First-principles data

Compound  Symmetry  Case  Theory  Remark  Result
Zn2ScInAl2O8  C2/m  -  r2SCAN  -  direction-averaged hole mass m_h (harmonic mean) 1.530 m_0; energy relative to the composition-weighted average of ZnScAlO4 and ZnInAlO4 in their Imma forms 5.587 meV atom⁻¹
InGa2Sb3  I-4m2  -  PBEsol  -  elastic stiffness constant C44 31.98 GPa; Poisson's ratio ν_H in the Hill approximation 0.275; H_V (empirical estimate) 3.830 GPa; longitudinal sound velocity v_l (polycrystalline) 3.818 km/s; shear sound speed (polycrystalline) 2.127 km/s; elastic Debye temperature θ_D 225.5 K
Ag3Mg  -  film with its surfaces parallel to the (100) planes, thickness t ≈ 8 Å  PBEsol  doubtful  density of states within about 0.2 eV of the Fermi energy 0.321 states/eV per atom
N4TiZr3  P4/mmm  substitutional carbon impurity at the nitrogen site (C_N) (next to 1 Ti and 5 Zr), site fraction 1/16  r2SCAN  -  density of states within about 0.4 eV of the Fermi energy 0.358 states/eV per atom
HfNbV2O8  Pmmm  -  PBEsol  -  density of states within about 0.4 eV of the Fermi energy 0.519 states/eV per atom; spin polarization near E_F 88.96 %; maximum atom-resolved spin moment 1.352 μB
Ta5NbC2N  P1  -  r2SCAN  -  density of states within about 0.4 eV of the Fermi energy 0.316 states/eV per atom; energy relative to the composition-weighted average of Ta5NbN3 and Ta5NbC3 in their Cm forms -14.17 meV atom⁻¹
InN3ScY(010) slab  Imm2  9.5 Å thick  rVV10  -  ionization energy 4.1 eV
CsLuS2  R-3m  -  PBEsol  -  V/N 27 Å³ per atom
Cd2Zn2SeTe3  R3m  P substituting for Se, 1 in 4  PBE  -  substitutional energy 1.7 eV
MgCd3S2Te2  R3m  (11-20) surface, 10.8 Å film  PBEsol  -  γ_surf 0.3 J/m^2
RhAl3  Pm-3m  (111) surface, 4.4 Å film  PBEsol  -  work function 4.7 eV
MgO2Pb  P4mm  neutral lead vacancy (V_Pb), pure-element reservoirs, 32-atom supercell  LDA  doubtful: it includes the strain energy of another functional's geometry  defect formation enthalpy ΔH_f 3.1 eV